ScZr3C3Br2 (space group P2/m) (anion: C) was studied in DFT-r2SCAN, where its energy of hydrolysis to CH4 equals -3.14 eV per H₂O.